First-principles data

compound; case; method; remark; q_Bader(attacked Ti) [e]; Bader charge on the leaving O atom [e]; Bader charge q of the O from the incoming molecule [e]; Bader charge of the transferred hydrogen [e]
TiSi2O6 (amorphous); reaction Ti-O + H2O → Ti-OH + H-O of one molecule with one Ti-O bond, at one 2.18 Å bond picked for a low transition state and for a low product, with the attacked Ti bonded to 6 O, and the leaving O to 3 Ti at angles of 92° and 98° to the bond, in the product; r2SCAN+rVV10; "a learned potential made the glass; other bonds change too"; 2.32; -1.25; -1.24; 0.65
TiO2 (amorphous); reaction Ti-O + H2O → Ti-OH + H-O of one molecule with one Ti-O bond, final state of the reaction at one typical site: 2.02 Å bond, attacked Ti with 6 O neighbors, leaving O with 3 Ti neighbors, angles to the bond 101° and 138°; r2SCAN+rVV10; "a learned potential made the glass; other bonds change too; the attacked bond doesn't fully break"; 2.35; -1.30; -1.25; 0.64
SrTiO3 (amorphous); reaction Ti-O + H2O → Ti-OH + H-O of one molecule with one Ti-O bond, at one 1.76 Å bond picked for a low transition state, with the attacked Ti bonded to 5 O, and the leaving O to 1 Ti and 2 Sr at angles of 96° and 141° to the bond, with the molecule beside it, before it reacts; r2SCAN+rVV10; "a learned potential made the glass; other bonds change too"; 2.22; -1.24; -1.40; 0.66